Calculated properties

Crystal & Symmetry & System & Theory & Remark & Result \\
\hline
ScAlSb2 & R3m & Mg(Sc) defect, 1/7 substitution & DFT-PBEsol & doubtful & net spin magnetic moment per cell 0.006 μB; largest local spin magnetic moment μ_spin 0.001 μB \\
La3Se2S & Immm & - & DFT-PBE & - & E_f -2.0 eV per atom \\
2H-tungsten disulfide & P63/mmc & sheet, layer number N = 1 & vdW-DF2 & - & hole effective mass (harmonic mean over directions) 1.969 m_0 \\
Rh & Fm-3m & (111) surface, 10.9 Å film & SevenNet-l3i5 (machine-learned potential) & - & surface formation energy 1.6 J m⁻² \\